Computed values

| compound | space group | system | functional | remark | ionization energy [eV] |
|---|---|---|---|---|---|
| InGaSb<sub>2</sub> | P3m1 | (11-20)-oriented surface, 6.8 Å slab | r2SCAN+D4 | - | 5.11 |
| MoSeS | P-3m1 | sheet, 1 layer | PW91 | doubtful | 5.24 |
| CdHgSSe | R3m | (11-20)-oriented surface, 8.6 Å slab | PBE+D3 | - | 5.64 |
| Zn5S2Se2Te | I-4m2 | (100) surface, 8.1 Å film | AM05 | - | 5.17 |
| SnPtS<sub>2</sub>Se<sub>2</sub> | Pm | nanosheet, thickness 1 layer | LDA | doubtful | 5.59 |
| Mo<sub>2</sub>SeS<sub>3</sub> | - | nanosheet | PBE+rVV10L | - | 5.74 |
| CdZnO<sub>2</sub> | - | thin (11-20)-oriented layer, film thickness ~8 Å, plane indexed on the ordered lattice, Mg replacing the outermost Cd atoms | PBE | - | 5.59 |
| ilmenite-type ZnSnO3 | R-3 | (0001) surface, 19.1 Å film | PBE+D3(BJ) | - | 7.03 |